Calculated properties

InGaZnO4 in the amorphous state, In atom (with a share of the trapped electrons; neighbours O at 2.10, 2.16, 2.25 and 2.26 Å; nearest metal Ga at 2.63 Å; 1.86 Å from the defect) at an O vacancy (charge 0; the missing O was bonded to 2 In and 1 Ga; nearest metals Ga at 1.7 Å, In at 1.9 Å, In at 2.7 Å, In at 3.5 Å and In at 3.6 Å); HSE06 ΔSCF on r²SCAN geometries (remark: not checked against measurements; a learned potential made the glass); In 3d core-level shift (CLS) from the mean In binding energy in the pristine film: -0.71 eV